Computed values

[SevenNet-l3i5+D3(BJ) (machine-learned potential)] cubic KNa2As (Fm-3m): enthalpy of formation = -0.45 eV/atom